DFT results

At the GFN1-xTB (tight binding) level, NiAs-type AlP [P63/mmc] (-1.5% biaxial strain in the (11-20) plane) shows a strain energy E$_{s}$ of 3.216 meV atom⁻¹ and a half-trace of the in-plane stress tensor (compression negative) of -1.987 GPa.
At the SevenNet-0 (machine-learned potential) level, Al$_{3}$CuRu [I4mm] (+6.75% shear, axes [110] and [001]) shows a strain energy E$_{s}$ of 7.799 meV atom⁻¹ and a shear stress component of 2.767 GPa.
At the PET-MAD-S 1.6+D3(BJ) (machine-learned potential) level, HfS$_{3}$Se$_{3}$Zr$_{2}$ [R3] (ε_[11$\bar{2}$0] = -1%, uniaxial) shows a strain energy E$_{s}$ of 0.850 meV atom⁻¹ and a uniaxial normal stress (compression negative) of -1.212 GPa.
At the PET-MAD-S 1.6 (machine-learned potential) level, CdPb$_{5}$Se$_{3}$Te$_{3}$ [P3m1] (-4.5% (11$\bar{2}$0) biaxial strain) shows a strain energy E$_{s}$ of 27.30 meV atom⁻¹ and a half-trace of the in-plane stress tensor (compression negative) of -3.482 GPa.
At the BEEF-vdW level, Cu$_{2}$HgO$_{4}$Si [Pmn2$_{1}$] (ε_[010] = -1.5%, uniaxial) shows a strain energy E$_{s}$ of 0.580 meV atom⁻¹ and a uniaxial normal stress (compression negative) of -0.824 GPa.
According to PET-MAD-S 1.6 (machine-learned potential), N$_{2}$NbTi [P4/mmm] (+1.6% (001) biaxial strain, out-of-plane dimension fixed) has a strain energy E$_{s}$ of 10.20 meV atom⁻¹ and a half-trace of the in-plane stress tensor (compression negative) of 9.551 GPa.
At the SOGGA level, Cd$_{2}$Pb$_{3}$S$_{8}$Sn$_{3}$ [Pmm2] (ε_[100] = +1%, uniaxial) shows a strain energy E$_{s}$ of 0.429 meV atom⁻¹ and a uniaxial normal stress (compression negative) of 0.641 GPa.
At the PET-MAD-S 1.6 (machine-learned potential) level, LaZnGa3 [I-4m2] (+3.6% shear strain between [100] and [001]) shows a strain energy E$_{s}$ of 3.485 meV atom⁻¹ and a shear stress component of 1.534 GPa.
According to r²SCAN, BaSr3O8 [Fmmm] (-3% uniaxial strain along [001], other dimensions held) has a strain energy E$_{s}$ of 10.81 meV atom⁻¹ and a uniaxial normal stress (compression negative) of -7.283 GPa.
At the PET-OMAD-S (machine-learned potential) level, BaGa$_{6}$Pd [P4/mmm] (+2% (001) biaxial strain) shows a strain energy E$_{s}$ of 5.368 meV atom⁻¹ and a half-trace of the in-plane stress tensor (compression negative) of 2.095 GPa.
At the rigid-ion Morse (force field) level, MgO$_{6}$Zn$_{5}$ [C222] (+1.6% (010) biaxial strain, out-of-plane dimension fixed) shows a strain energy E$_{s}$ of 5.569 meV atom⁻¹ and a half-trace of the in-plane stress tensor (compression negative) of 4.497 GPa.
At the CHGNet 0.3.0 (machine-learned potential) level, Pt$_{2}$Sn$_{3}$ [P2$_{1}$/m] (+3% (010) biaxial strain) shows a strain energy E$_{s}$ of 2.654 meV atom⁻¹ and a half-trace of the in-plane stress tensor (compression negative) of 0.665 GPa.
According to r²SCAN, IrMn$_{7}$ [Fm$\bar{3}$m] (ε_[001] = -1%, uniaxial) (remark: doubtful) has a strain energy E$_{s}$ of 0.036 meV atom⁻¹ and a uniaxial normal stress (compression negative) of -0.004 GPa.
At the CHGNet 0.3.0 (machine-learned potential) level, B$_{2}$Fe$_{3}$U [P6/mmm] (+3% (0001) biaxial strain) shows a strain energy E$_{s}$ of 11.07 meV atom⁻¹ and a half-trace of the in-plane stress tensor (compression negative) of 5.683 GPa.
At the SG4 level, In$_{3}$Ni$_{2}$ [P$\bar{3}$m1] (ε_[0001] = -2.4%, uniaxial) (remark: doubtful) shows a strain energy E$_{s}$ of 6.290 meV atom⁻¹.
According to GGA-PBEsol, Rb2Na2Pb4SbAs3 [Cm] (+2% biaxial strain in the (001) plane, other dimensions held) has a strain energy E$_{s}$ of 4.060 meV atom⁻¹ and a half-trace of the in-plane stress tensor (compression negative) of 0.951 GPa.
According to MACE-MPA-0 (machine-learned potential), B$_{3}$Ta$_{3}$W [R3m] (ε_[0001] = +1.5%, uniaxial) has a strain energy E$_{s}$ of 1.220 meV atom⁻¹ and a uniaxial normal stress (compression negative) of 2.077 GPa.
According to LDA, wurtzite indium(III) arsenide [P6$_{3}$mc] (ε_[0001] = +2%, uniaxial) has a strain energy E$_{s}$ of 3.440 meV atom⁻¹ and a uniaxial normal stress (compression negative) of 1.970 GPa.
At the PET-MAD-S 1.6 (machine-learned potential) level, Ba$_{3}$Ge$_{4}$ [Cmmm] (-1% (001) biaxial strain) shows a strain energy E$_{s}$ of 1.259 meV atom⁻¹ and a half-trace of the in-plane stress tensor (compression negative) of -0.637 GPa.
At the SevenNet-0 (machine-learned potential) level, ramsdellite titania [Pnma] (+1% (100) biaxial strain) shows a strain energy E$_{s}$ of 1.419 meV atom⁻¹ and a half-trace of the in-plane stress tensor (compression negative) of 1.903 GPa.
According to SevenNet-0 (machine-learned potential), MAX-phase CGaTi$_{2}$ (-3% (11$\bar{2}$0) biaxial strain) has a strain energy E$_{s}$ of 19.50 meV atom⁻¹ and a half-trace of the in-plane stress tensor (compression negative) of -7.568 GPa.
According to r²SCAN, yttrium pyrosilicate (Y$_{2}$Si$_{2}$O$_{7}$) [P2$_{1}$/m] (+1% (010) biaxial strain) has a strain energy E$_{s}$ of 1.229 meV atom⁻¹ and a half-trace of the in-plane stress tensor (compression negative) of 1.797 GPa.
According to MACE-MPA-0 (machine-learned potential), Al$_{5}$Co$_{4}$Ta [P4/mmm] (+1% (001) biaxial strain, out-of-plane dimension fixed) has a strain energy E$_{s}$ of 3.299 meV atom⁻¹ and a half-trace of the in-plane stress tensor (compression negative) of 4.110 GPa.
At the r²SCAN level, WTeO6 [P6/mmm] (-1.2% biaxial strain in the (11-20) plane) shows a strain energy E$_{s}$ of 6.854 meV atom⁻¹ and a half-trace of the in-plane stress tensor (compression negative) of -6.167 GPa.
At the r²SCAN+rVV10 level, Hf$_{2}$Se$_{6}$Sn [C2/m] (+5.4% shear, axes [010] and [100]) shows a strain energy E$_{s}$ of 5.231 meV atom⁻¹ and a shear stress component of 1.178 GPa.
According to r²SCAN, Bi$_{2}$ClS$_{3}$ScSe [Cm] (+0.75% (001) biaxial strain) has a strain energy E$_{s}$ of 0.781 meV atom⁻¹ and a half-trace of the in-plane stress tensor (compression negative) of 0.742 GPa.
At the PET-MAD-S 1.6 (machine-learned potential) level, AgO$_{6}$PdPt$_{2}$ [Cmmm] (+0.8% (001) biaxial strain) shows a strain energy E$_{s}$ of 1.643 meV atom⁻¹ and a half-trace of the in-plane stress tensor (compression negative) of 2.760 GPa.
According to EAM (force field), L10 FeNi [P4/mmm] (+2.4% uniaxial strain along [001]) has a strain energy E$_{s}$ of 2.213 meV atom⁻¹ and a uniaxial normal stress (compression negative) of 3.055 GPa.
According to rev-vdW-DF2, In3GaSe3S [Cm] (+2% biaxial strain in the (100) plane, other dimensions held) has a strain energy E$_{s}$ of 5.768 meV atom⁻¹ and a half-trace of the in-plane stress tensor (compression negative) of 1.648 GPa.
According to EAM (force field), Al$_{3}$Co$_{3}$Cu [R3m] (uniaxial [0001] strain of +3%, laterally clamped) (remark: doubtful: it relaxed to a cell whose proportions differ from the given one's by over 8%) has a strain energy E$_{s}$ of 5.674 meV atom⁻¹ and a uniaxial normal stress (compression negative) of 4.251 GPa.
At the EAM (force field) level, AgCo [R$\bar{3}$m] (-0.8% (0001) biaxial strain) shows a strain energy E$_{s}$ of 1.607 meV atom⁻¹ and a half-trace of the in-plane stress tensor (compression negative) of -2.280 GPa.
According to r²SCAN+D3(BJ), demicheleite-(Br) (bismuth sulfide bromide) (+3.6% (010) biaxial strain) has a strain energy E$_{s}$ of 7.485 meV atom⁻¹ and a half-trace of the in-plane stress tensor (compression negative) of 1.154 GPa.